Calculated properties

ordered ZnS₀.₅Se₀.₅ in P4̄m2, neutral S on the Se site (SSe), cell size N_atoms = 32 by HSE06@PBE → calculated widest band gap in the vicinity of the Fermi level 2.757 eV, calculated energy gap between occupied and unoccupied states 2.757 eV